Calculated properties

Within HSE06@PBE, GeSi2O6 [C2] ((001) biaxial strain, ε = +0.5%) is found to have a calculated E_g of 6.47 eV.
Within PBE, Cs2AgGaCl6 [P4/mmm] (P = 4 GPa) is found to have a calculated E_g of 0.00 eV.
Within MS2, SrSn3 [Pm-3m] (on the lattice of SrPb3) is found to have a calculated E_g of 0.00 eV.
Within HSE06@PBE, CsAuBr2Cl [Cm] ((100) biaxial strain, ε = +2%) is found to have a calculated E_g of 0.86 eV.
Within HSE06@PBE, Al4Sb3P [P-43m] ((001) biaxial strain, ε = -2%) is found to have a calculated E_g of 1.36 eV.
Within HSEsol, Ag2ZnSnTe4 [I-42m] (-4.5% uniaxial strain along [001]) is found to have a calculated E_g of 0.23 eV.
Within GW (G₀W₀@PBE), LaScAl2O6 [Imm2] (at 4.5 GPa) is found to have a calculated E_g of 6.04 eV.
Within PBEsol, BaCaZr2O6 [Pmm2] is found to have a calculated E_g of 3.24 eV.